| Compound | Space group | Method | Result |
|---|---|---|---|
| Rb3La2NpSe6 | C2/m, #12 | r2SCAN+rVV10 | site-projected magnetic moment of Np 3.74 μ_B |
| Na2AmIO6 | R-3, #148 | r2SCAN | site-projected magnetic moment of Am 5.37 μ_B |
| Ac3CmZr4O14 | R-3m, #166 | r2SCAN | Cm local moment mCm 6.31 μ_B |
| Cs3PuO4(OH)2·H2O | P2_1/c, #14 | r2SCAN+U | site-projected magnetic moment of Pu 0.99 μ_B |
| Y4CuAl | C2/c | r2SCAN | site-projected magnetic moment of Cu 0.04 μ_B; site-projected magnetic moment of Al -0.04 μ_B |
| ZrNiRuIn | F-43m, #216 | r2SCAN | site-projected magnetic moment of Ni 0.48 μ_B; site-projected magnetic moment of Ru 0.32 μ_B |
| Sr2NiV11O22 | Pm, #6 | r2SCAN+U | site-projected magnetic moment of Ni -1.61 μ_B |
| Fe3Ni | Pm-3n, #223 | r2SCAN | site-projected magnetic moment of Fe 2.88 μ_B; site-projected magnetic moment of Ni 0.87 μ_B |
| CaIrF6 | Fm-3m, #225 | r2SCAN | site-projected magnetic moment of Ir 0.51 μ_B |
| CePt2Sn2 | P4/nmm, #129 | r2SCAN | site-projected magnetic moment of Ce 1.05 μ_B |
| RbEuCl3 | Pnma, #62 | r2SCAN+rVV10 | site-projected magnetic moment of Eu 6.86 μ_B |
| W2NCl8 | P-1, #2 | r2SCAN+U+rVV10 | site-projected magnetic moment of W 0.26 μ_B; site-projected magnetic moment of N -0.23 μ_B |
| Fe5Pt6Al | Cmmm, #65 | r2SCAN | site-projected magnetic moment of Al -0.05 μ_B |
| Mg6MnCrO8 | P4/mmm, #123 | r2SCAN+U | site-projected magnetic moment of Mn 4.20 μ_B; site-projected magnetic moment of Cr 3.19 μ_B |
| BaPd3Rh4O12 | Im-3 | r2SCAN | site-projected magnetic moment of Pd 0.15 μ_B; site-projected magnetic moment of Rh 0.15 μ_B; site-projected magnetic moment of O 0.08 μ_B |
| Ag2PuO4 | P2/m, #10 | r2SCAN | site-projected magnetic moment of Pu 1.67 μ_B |